Simulation summary

Within LAK, GeHfSiN4 (P21/m) (remark: doubtful: it includes the strain energy of another functional's geometry) is found to have an energy of mixing from GeSi2N4 and GeHf2N4 in the P21/m structure of 62.32 meV/atom.